Computed values

elementary step cyclo[C(CHCH)CHCHCHCHCH]* → cyclo[C(CHC)CHCHCHCHCH]* + H* on the Ru(10-15) surface by harmonic transition-state theory on r2SCAN+rVV10//rev-vdW-DF2 (remark: the same calculation in rev-vdW-DF2 missed its lab check on barriers) -> log10 of the forward rate constant in s⁻¹ (200 °C) 10.4, log10 of the forward rate constant in s⁻¹ (300 °C) 11.0, log10 of the forward rate constant in s⁻¹ (400 °C) 11.4, log10 of the backward rate constant in s⁻¹ (300 °C, per site at unit coverages) 5.0